DFT results

compound  symmetry  functional  result
CaY2Zn2  Cmcm  DFT (r2SCAN)  G-modulus 31.0 GPa; Young's modulus 76.1 GPa; Poisson coefficient 0.23; crystallographic density D$_x$ 4.56 g/cm^3; bulk modulus 46.4 GPa; universal elastic anisotropy index 0.29
orthorhombic AmAl$_2$S$_4$  Cccm  hybrid DFT (HSE06)  computed smallest direct gap 2.30 eV; computed energy gap including spin-orbit interaction 1.68 eV
monoclinic MgAgNa$_2$F$_6$  P2$_1$/c  DFT (r2SCAN)  maximum local spin magnetic moment μ$_{spin}$ within a sphere 0.59 μ_B; min E(other magnetic orders) − min E(altermagnetic orders) -1.2 meV per magnetic atom
tetragonal MoSnGaO$_6$  P4$_2$nm  r2SCAN+U  mean atomic spin moment of molybdenum including its induced spin density 1 μ_B